| Compound | Case | Method | Remark | Hydrostatic strain-induced shift in formation energy for charge state q = -2 at ΔV/V = +1.5%, with EF at the valence band maximum [meV] | E_f(ε) − E_f(0) for charge state q = -2 with EF at the VBM, biaxial strain ε = +2% in the (001) plane, most favorable orientation [meV] | Formation energy at +1% strain under [110] uniaxial stress relative to the unstrained crystal, charge state -2, energetically most favourable orientation, Fermi level at the valence band maximum [meV] |
|---|---|---|---|---|---|---|
| GaAs (gallium arsenide) | Ni-on-Ga substitution, energetically preferred configuration in each charge state | HSE06 | a charge isn't stable at this strain | 22 | -281 | -70 |